First-principles data

r2SCAN+rVV10 predicts that polar orthorhombic (Pca21) ZrO2 with uncompensated vacancies on 1.56% of the O sites (clamped to the polar phase's (111) plane at -2% biaxial strain, in its own lowest orientation, Zr32O63 cell) has an effective CN of Zr of 6.7, an average bond length of Zr of 2.131 Å, an effective CN of O of 3.4 and an average bond length of O of 2.130 Å.